Computed values

PBEsol on r2SCAN geometries predicts that dissolved Hf in tetragonal titanium trialuminide (I4/mmm, #139) (rich limits set by the pure elements or spontaneous vacancies, ignoring other compounds) (remark: the same calculation in r2SCAN missed its lab check; this route is in doubt) has an equilibrium Ea for Al-vacancy-assisted diffusion from the ground-state site, Ti-rich of 2.98 eV and a Q (V_Al mechanism, equilibrium, Al-rich, from the most stable site) of 5.53 eV. DFT-r2SCAN predicts that dissolved Mo in cubic nickel monoaluminide (Pm-3m, #221) (rich limits set by the pure elements or spontaneous vacancies, ignoring other compounds) (remark: this method missed its lab check) has an equilibrium Ea for Al-vacancy-assisted diffusion from the ground-state site, Ni-rich of 2.87 eV and a Q (V_Al mechanism, equilibrium, Al-rich, from the most stable site) of 5.21 eV. RPBE on r2SCAN geometries gives dissolved Rh in tetragonal copper dialuminide (I4/mcm, #140) (rich limits set by the pure elements or spontaneous vacancies, ignoring other compounds) (remark: the same calculation in r2SCAN missed its lab check; this route is in doubt) an equilibrium Ea for Al-vacancy-assisted diffusion from the ground-state site, Cu-rich of 2.50 eV and a Q (V_Al mechanism, equilibrium, Al-rich, from the most stable site) of 3.41 eV. PBEsol on r2SCAN geometries predicts that dissolved Co in Al3Sc (Pm-3m) (rich limits set by the pure elements or spontaneous vacancies, ignoring other compounds) (remark: the same calculation in r2SCAN missed its lab check) has a Q (V_Al mechanism, equilibrium, Al-rich, from the most stable site) of 3.15 eV and an equilibrium Ea for Al-vacancy-assisted diffusion from the ground-state site, Sc-rich of 2.52 eV. PBEsol on r2SCAN geometries gives dissolved Pd in cubic ruthenium aluminide (Pm-3m, #221) (rich limits set by the pure elements or spontaneous vacancies, ignoring other compounds) (remark: the same calculation in r2SCAN missed its lab check; this route is in doubt) an equilibrium Ea for Al-vacancy-assisted diffusion from the ground-state site, Ru-rich of 7.46 eV and a Q (V_Al mechanism, equilibrium, Al-rich, from the most stable site) of 11.22 eV.